Calculated properties

formula  space group  case  theory  remark  formation energy [eV]
Al2InBP4  R3m, No. 160  neutral O interstitial (O_i), 32-atom supercell, elemental reference states  r²SCAN  -  -3.69
Pd13Cu3  Amm2  neutral Cu vacancy (next to 1 Cu and 11 Pd), 32-atom cell, Pd-rich  r²SCAN+D3(BJ)  -  1.44
MoOBr4  I4  neutral Br vacancy, 30-atom cell, from the pure elements  HSE06  doubtful: it includes the strain energy of another functional's geometry  0.59
Ni2ScP2  I4/mmm, No. 139  neutral Sc-on-Ni antisite defect (Sc_Ni), 25-atom supercell, elemental reference states  HSE06  doubtful: it includes the strain energy of another functional's geometry  2.04
CsY2F7  Cmmm  neutral F vacancy (site 1 of 3), 40-atom cell, from the pure elements  PBEsol  -  6.52
MoV3Ta2  R-3m, No. 166  neutral N interstitial (N_i), 24-atom supercell, elemental reference states  PBEsol  -  -0.92
ordered MgGa0.5Al1.5O4  R3m, No. 160  neutral O vacancy (V_O) (next to 3 Al and 1 Mg), 56-atom supercell, elemental reference states  HSE06  doubtful: it includes the strain energy of another functional's geometry  6.89
In3Pt12Fe  P4/mmm, No. 123  neutral Pt vacancy (V_Pt) (site 3 of 5), 32-atom supercell, elemental reference states  r²SCAN  -  1.21
W3Ti5Si8  Pmm2  neutral Ti vacancy (site 3 of 3), 32-atom cell, from the pure elements  r²SCAN+D3(BJ)  -  2.85
LaSc2Zn  P4/mmm  neutral La vacancy, 32-atom cell, from the pure elements  MACE-MPA-0 (machine-learned potential)  -  1.69
PdCo13  Cm, No. 8  neutral Co vacancy (V_Co) (site 7 of 13), Pd-rich case, periodic cell with 42 atoms  MACE-MPA-0 (machine-learned potential)  -  1.73
Mo2RhPt  P4/mmm  neutral Pt-on-Rh antisite, 32-atom cell, from the pure elements  r²SCAN  -  -0.09